1. FrNaH2 [No. 129]: r2SCAN+SOC volume 23 Å³ per atom